{"formula": "free-standing single layer of BiOCl with one Bi atom missing", "xc": "HSE06", "remark": "the same atoms are lower as another defect; such values missed their lab check", "(0/-) thermodynamic transition level above the valence band edge [eV]": 0.90, "(0/-) thermodynamic transition level below the conduction band edge [eV]": 2.87, "(0/-1) transition level referenced to vacuum [eV]": -7.28}
{"formula": "amorphous indium-zinc oxide (1:3 In:Zn)", "case": "O atom (of a hydroxyl; neighbours Zn at 2.05 Å (which has 4 O), Zn at 2.06 Å (4 O), Zn at 2.08 Å (5 O); H at 0.985 Å; 0.98 Å from the defect) at interstitial H (charge +1; as a hydroxyl; nearest metals Zn at 2.5 Å, Zn at 2.5 Å, Zn at 2.6 Å, Zn at 2.6 Å and Zn at 2.6 Å)", "xc": "r2SCAN", "remark": "not checked against measurements; a learned potential made the glass; includes a lasting rearrangement of the glass; without the cell's charged background, about 0.2 eV higher per unit of positive charge; with the core hole its sign may differ", "O 1s binding energy shift in the initial-state approximation, relative to the O mean in the pristine film [eV]": 0.70, "defect-induced initial-state shift in the O 1s binding energy of the same atom [eV]": 0.89}
{"formula": "S in place of one Mo atom 0.7 Å below the stepped Mo(321) surface", "xc": "BEEF-vdW on rescaled rev-vdW-DF2 geometries", "remark": "the same calculation in rev-vdW-DF2 missed its lab check on pure metals", "substitution energy of S for Mo (S referenced to gas-phase H2S minus H2, Mo to solid Mo) [eV]": -1.32, "segregation energy ΔE_seg referenced to a like site 4.0 Å beneath the surface (negative values favour this site) [eV]": -2.80}
{"formula": "adsorbed NH2 on Ru(0001) (cyclopentadienyl precoverage 1.3 nm⁻²)", "case": "1.59 nm² surface supercell", "xc": "rev-vdW-DF2", "minimum adsorbate–surface N–Ru distance [Å]": 2.12, "intramolecular N–H bond length of the adsorbed species [Å]": 1.02}
{"formula": "substitutional nitrogen impurity (N_O) in amorphous In-Ga-Zn-O of composition In:Ga:Zn = 1:1:4", "case": "on the site of a host O formerly bound to Zn (1.99 Å), Zn (2.03 Å), Zn (2.04 Å) and Zn (2.09 Å)", "xc": "HSE06", "remark": "a learned potential made the glass; not checked against measurements, and a related check on crystals missed; one site in one model", "energy of reaction of ½N2 with the oxygen vacancy of charge 0 to give a filled site of charge -1 (Fermi level at the bottom of the conduction band, negative if energetically favourable) [eV]": -0.25, "energy of reaction of ½N2 with the oxygen vacancy of charge +2 to give a filled site of charge -1 (Fermi level at the bottom of the conduction band, negative if energetically favourable) [eV]": -0.53}
{"formula": "SiO2/Si(001)", "case": "O atom (bonded to 1 H at 0.98 Å and 1 Si at 1.60 Å with an angle of 122°; 3.2 Å from the defect's centre; 3.9 Å into the amorphous SiO2 from the interface) at a Si dangling bond (backed by three O) with added NH2 (charge 0; 2.7 Å into the amorphous SiO2 from the interface) in a stack", "xc": "HSE06 ΔSCF", "remark": "atoms' shifts narrowly missed their lab check; one small model of the interface", "O 1s BE shift (reference: mean peak position inside the amorphous SiO2, defect absent) [eV]": -0.57}
{"formula": "gas-phase protonolysis TS for SiCl4 + HI → SiCl3I + HCl", "case": "on the singlet surface", "xc": "ωB97X-D3(BJ)", "forming H–Cl bond length [Å]": 1.43, "H–Cl Mayer bond order (forming bond)": 0.62}
{"formula": "perovskite CaTiO3 with 1 N_O and 1 F_O substitutions in 8 formula units", "case": "lowest-energy config. found, stress = 0, SG P1, pseudocubic a ≤ b ≤ c", "xc": "r2SCAN+rVV10", "remark": "not checked against measurements; functionals disagree on how polar it is; the cell is polar, so this may be a frozen ferroelectric's response; includes local shifts around the defects", "ionic contribution to the polarization based on formal charges [μC/cm²]": 5.7}
{"formula": "one Sn atom on free-standing pristine monolayer h-BN", "xc": "HSE06+rVV10 on r2SCAN+rVV10 geometries", "remark": "the same calculation in r2SCAN+rVV10 missed its lab check", "depth of the deepest binding site below the free-atom energy (positive if bound) [eV]": 0.53, "transition-state energy relative to the isolated atom, for passage through the sheet [eV]": 8.52}
{"formula": "a-SiOₓ with x = 1.5 and one extra In atom", "case": "charge state q = +1, arithmetic mean over cells", "xc": "r2SCAN+rVV10 on r2SCAN geometries", "remark": "not checked against measurements; the glass is a bond-switching model", "E_m (10 Å, from lowest-energy site) [eV]": 1.39}
{"formula": "InGaZnO4 (IGZO)", "sg": "P2/m", "case": "vacancy on the In sublattice, with an ordered cation distribution, In sublattice site surrounded by 6 O at 2.19 Å on average, net spin moment 2 μB when the charge is -1 and 1 μB when it is -2", "xc": "r2SCAN", "remark": "one charge is never the lowest (negative U)", "mass-weighted lattice relaxation ΔQ between the -1 and -2 charge states [amu^½ Å]": 1.22, "largest shift in atomic position between the relaxed -1 and -2 charge states [Å]": 0.06}
{"formula": "the gas-phase dissociative electron attachment e⁻ + V(OH)2 → V(OH) + OH⁻", "xc": "ωB97M-V//ωB97X-D3(BJ)", "remark": "not checked against measurements", "0 K thermochemical limit for the reaction [eV]": 3.43}
{"formula": "the aqueous equilibrium [SnF(OH)5]²⁻ + HF ⇌ [SnF2(OH)4]²⁻ + H2O", "xc": "r2SCAN-D4/SMD//B3LYP-D4 with 12 explicit outer waters", "remark": "not checked against measurements, and ωB97M-V/SMD's mean absolute error on binding constants is 1.8 log units", "log K value for the reaction at 25 °C": 5.0}
{"formula": "Hf0.5Zr0.5O2 (Pca2₁) doped with Ce at 6.25% of the cation sublattice", "case": "(001)-oriented film at +2% epitaxial strain, biaxial, one Hf15Zr15Ce2O64 special quasirandom structure, uniform switching through the t-phase", "xc": "PBEsol", "remark": "not checked against measurements; the tetragonal structure is no minimum here, so the path may pass by others", "ferroelectric switching barrier [meV per formula unit]": 52.0, "reaction energy of polarization switching, E_final − E_initial, without dopant rearrangement [meV per formula unit]": 2.9, "half of the polarisation reversal 2P_s along the c-axis [μC/cm²]": 44.4}
{"formula": "wurtzite ZnO", "sg": "P63mc", "case": "interstitial Li, charge +1, no free-carrier scattering, 1e20 defects/cm³, 300 K, relaxation-time approximation", "xc": "HSE06 (partly with r2SCAN force constants) + T-matrix and Boltzmann transport", "remark": "the same calculation in r2SCAN missed its lab check on dopants that give free carriers; the defect's scattering is probably a little low", "upper cutoff frequency for 50% of the cumulative phonon thermal conductivity [THz]": 1.8, "phonon mean free path (MFP) at which cumulative κ reaches 50% of the total [nm]": 210}
{"formula": "unimolecular gas-phase decomposition of AlCl(OH2) to AlCl + H2O", "xc": "B2GP-PLYP-D3(BJ)//ωB97X-D3(BJ)", "remark": "not checked against measurements", "bond strength (BDE, 0 K) [eV]": 0.29}
{"formula": "an isolated pair of neutral Rh and Pd atoms", "case": "lowest electronic state found, spin-unrestricted", "xc": "scalar-relativistic MP2", "remark": "unlike r2SCAN's", "N↑ − N↓ at 0.7 Å separation": 3, "N↑ − N↓ at 0.8 Å separation": 3, "N↑ − N↓ at 1.6 Å separation": 1}
{"formula": "the reaction cyclo[CH2CHCHCHCHCH]* → CH2CHCHCHCHCH* on Cu(111)", "xc": "optB88-vdW//rev-vdW-DF2", "remark": "not checked against measurements", "surface reaction energy ΔE, each adsorbate in its own cell [eV]": 0.82}
{"formula": "amorphous Ta2O5 with 4.7 OH per 100 Å² of surface", "case": "MoO2Cl2 adsorbed on a full inhibitor layer of aniline (bound by aniline + OH* → C6H6N* + H2O; 3.9 per nm²), 1.27 nm² surface unit cell", "xc": "r2SCAN+rVV10", "remark": "not checked against measurements; one patch of a glass that a learned potential made; the slab has a lower form", "adsorption energy for molecular (undissociated) adsorption, negative if favourable [eV]": -0.54}
{"formula": "gas-phase reaction Al(N(CH3)2)2I → Al(N(CH3)2)2 + I", "xc": "a collision-limit estimate on CCSD(T)//PBE0-D3(BJ) with Lindemann falloff", "remark": "not checked against measurements", "log10 of the upper-bound first-order rate constant (s⁻¹) at 300 °C under 100 Pa of N2": -16.1}
{"formula": "electron-attachment-induced fragmentation of vapor-phase TeHCl into TeCl⁻ and neutral H", "xc": "ωB97M-V//ωB97X-D3(BJ)", "remark": "not checked against measurements", "0 K thermochemical limit for the reaction [eV]": 0.24}
{"formula": "amorphous mixed oxide of indium, gallium and zinc in the atomic proportions 1:1:2", "case": "O atom (bonded to 1 In, 1 Ga and 1 Zn; 3.82 Å from the defect) at interstitial H (charge +1; as a hydroxyl; nearest metals Zn at 2.3 Å, Zn at 2.6 Å, Zn at 2.6 Å, In at 2.7 Å and In at 2.8 Å)", "xc": "LAK on r2SCAN geometries", "remark": "such values missed their lab check; a learned potential made the glass", "nuclear quadrupole coupling constant C_Q of ¹⁷O [MHz]": 5.46}
{"formula": "3C-SiC (F-43m) with In on 3.7% of the Si sites (1.8×10²¹ cm⁻³)", "case": "periodic array of neutral dopants, at the undoped r2SCAN lattice, no spin-orbit coupling", "xc": "TASK on r2SCAN geometries", "remark": "not checked against measurements; its carriers are neither clearly free nor bound", "doping-induced conduction band edge shift (aligned at the host cores) [eV]": 0.117, "spectral weight P_Km(k) of the conduction band edge state [%]": 96, "proportion of the CBM wavefunction residing on In [%]": 3.7, "conduction band edge spin splitting (minority minus majority) [eV]": 0.003}
{"formula": "wurtzite beryllium oxide", "case": "Li-for-Be substitution, most stable geometry for each charge state", "xc": "HSE06", "remark": "not checked against measurements", "CTL (+1/0) referenced to the valence band edge, cell volume changed hydrostatically by -1.5% [eV]": 0.088, "CTL (+1/0) referenced to the valence band edge, cell volume changed hydrostatically by +1.5% [eV]": 0.128, "defect level E(+1/0) − E_v, (001) biaxial strain of -2% [eV]": 0.132, "defect level E(+1/0) − E_v, (001) biaxial strain of +2% [eV]": 0.029, "defect level E(+1/0) − E_v in the most stable orientation, uniaxially stressed along [100] to -1% strain [eV]": 0.137, "defect level E(+1/0) − E_v in the most stable orientation, uniaxially stressed along [100] to +1% strain [eV]": 0.112}
{"formula": "the reaction SiH2Cl2* → SiH2Cl* + Cl* on Si-terminated IrSi(011) (axes b < a < c)", "xc": "rev-vdW-DF2", "remark": "not checked against measurements", "surface reaction energy ΔE, each adsorbate in its own cell [eV]": -1.77}
{"formula": "the reaction MoBr* + H* → Mo* + HBr* on Si-terminated Mo5Si3(110)", "xc": "optB88-vdW//rev-vdW-DF2", "remark": "this method puts whole depositions too far uphill", "surface reaction energy ΔE, each adsorbate in its own cell [eV]": 2.51}
{"formula": "polar o-phase (Pca21) ZrO2 (100) film with 6 layers of metal ions and vacuum on both sides", "case": "polar axis [001], NH occupying surface O sites at a coverage of 1 per 26 Å² on each face", "xc": "one-shot HSE06 on r2SCAN+rVV10 orbitals and geometries", "remark": "not checked against measurements", "surface energy γ (mean of both faces, relative to the crystal and free NH3 and H2O at 0 K) [J/m2]": 2.04, "formation energy relative to bulk monoclinic P21/c and gas-phase NH3 and H2O at 0 K [meV per cation]": 607.3, "energy of the uncleaved crystal above the bulk monoclinic phase (space group P21/c) [meV per cation]": 62.4, "substitution energy relative to the clean slab, per O replaced by NH, with NH3 as reactant and H2O as by-product (negative if exothermic) [eV]": 1.065}
{"formula": "Al6 Re1", "sg": "Cmcm", "case": "Al-on-Re antisite defect", "xc": "r2SCAN", "relaxation volume in a 224-site supercell [Å^3]": 3.6, "d_min(defect–Al) [Å]": 2.60, "displacement of the Al defect atom from its site center [Å]": 0.18}
{"formula": "SiH2Cl2(ads) → SiH2Cl(ads) + Cl(ads) on C54 TiSi2(111) (Si termination, N(CH3)2 precoverage 3.7 nm⁻²)", "case": "1.36 nm² surface supercell", "xc": "harmonic transition-state theory on optB88-vdW//rev-vdW-DF2", "remark": "the same calculation in rev-vdW-DF2 missed its lab check on clean surfaces' barriers; the layer rearranges into a higher form than its reference, and a lower one may exist", "log10 of the site-normalized backward rate constant in s⁻¹ at unit coverages, 300 °C": 2.0, "log10 of the unblocked reaction probability per gas-surface encounter at 300 °C (no blocking by the layer)": -9.4}
{"formula": "amorphous indium-zinc oxide (1:1 In:Zn)", "case": "In atom (bonded to 5 O; 3.75 Å from the defect) at an O vacancy (charge +2; the missing O was bonded to 2 In and 2 Zn; nearest metals Zn at 2.1 Å, In at 2.3 Å, In at 2.5 Å, Zn at 3.0 Å and Zn at 3.1 Å)", "xc": "r2SCAN", "remark": "such values missed their lab check, which had only other elements; a learned potential made the glass", "¹¹⁵In nuclear quadrupole coupling constant (C_Q) [MHz]": -99, "η (EFG)": 0.44}
{"formula": "Al(CH3)2Cl adsorbed on Al-terminated RuAl(100)", "xc": "detailed balance with unit sticking on optB88-vdW//rev-vdW-DF2", "remark": "the same calculation in rev-vdW-DF2 missed its lab check on binding energies", "log10 k_des(200 °C) in s⁻¹": 0.3, "log10 k_des(300 °C) in s⁻¹": 3.4, "log10 k_des(400 °C) in s⁻¹": 5.6}
{"formula": "Sn_In-H complex near the a-HfO2/a-In2O3 interface", "case": "0.3 Å into the a-In2O3 from interface 1", "xc": "TASK", "remark": "one site in one model; a metastable level in HSE06; the glass itself may hold the carrier; the same calculation in HSE06 missed its lab check", "+1/0 CTL referenced to the VBM of amorphous In2O3 [eV]": 1.80}